DFT results

Ir2Pd [I4/mmm], -0.8% biaxial strain in the (001) plane by PET-OMat-S (machine-learned potential) -> lowest q = 0 optical phonon frequency ν$_{opt}$ (minus sign if imaginary) 117.2 1/cm
In$_{3}$Mg [I4/mmm, #139] by MS2 (remark: doubtful: it includes the strain energy of another functional's geometry) -> structural energy difference relative to the P4/mmm form -17.66 meV atom⁻¹